Simulation summary

At the PBEsol level, HgAlGaSe2 (C2/m) shows a hole mass (harmonic mean over directions) of 0.321 m_e, a highest zone-centre vibration of the computed cell of 394.7 cm⁻¹ and an energy of mixing from HgGa2Se2 and HgAl2Se2 in the C2/m structure of -12.66 meV/atom.